MnIr2Ga (Fm-3m) by DFT (PBEsol) → DOS within ~0.4 eV of EF 0.540 states/eV per atom, spin polarisation of the electronic states near the Fermi level 88.79 %, maximum site-projected spin moment 3.375 μB
LaIr₂Al₂ (P4/nmm), (100) surface plane, d_slab = 12.8 Å by DFT (r2SCAN) → DOS within ~0.2 eV of EF 0.544 states/eV per atom